## InAs(110) surface without adsorbates, reaction Be (adatom) + In (top layer) → Be (top layer) + In (adatom) (incorporation of an adatom), 1.57 nm² simulation cell
rev-vdW-DF2//r²SCAN+rVV10 results
remark: not checked against measurements
incorporation energy ΔE (exothermic negative): -1.92 eV